{"compound": "AlIn2O6Sc", "space_group": "C2/m, #12", "method": "DFT (LDA)", "remark": "doubtful: it includes the strain energy of another functional's geometry", "ΔHf [eV atom⁻¹]": -2.7}
{"compound": "Br4In2Se", "space_group": "I4/mmm, #139", "method": "DFT-HSE06", "ΔHf [eV atom⁻¹]": -0.5}
{"compound": "In3AlP2As2", "space_group": "Cmm2", "method": "DFT-HSE06", "remark": "doubtful: it includes the strain energy of another functional's geometry", "ΔHf [eV atom⁻¹]": -0.4}
{"compound": "In3YSb2Te6", "space_group": "Cm", "method": "DFT (LDA)", "remark": "doubtful: it includes the strain energy of another functional's geometry", "ΔHf [eV atom⁻¹]": -0.3}
{"compound": "V2GaC", "space_group": "P63/mmc", "method": "LAK", "ΔHf [eV atom⁻¹]": -0.6}
{"compound": "CaH6Zr", "space_group": "Fm-3m, #225", "method": "PET-MAD-S 1.6 (machine-learned potential)", "ΔHf [eV atom⁻¹]": 0.0}
{"compound": "Cu2Ir", "space_group": "P-62m, #189", "method": "r2SCAN+rVV10", "ΔHf [eV atom⁻¹]": 0.2}
{"compound": "Ge2P3PbW6", "space_group": "Cmm2, #35", "method": "DFT-r2SCAN", "ΔHf [eV atom⁻¹]": 0.1}